cubic SrVO$_{3}$ (wavelength: 1064, diameter: 100, height: 30) was studied in FDTD, where its normalised absorption cross-section σ$_{abs}$/σ$_{geo}$ at 1064 nm equals 0.32, its disc resonant wavelength equals 1414 nm and its disk Q$_{abs}$(λ$_{res}$) equals 4.96.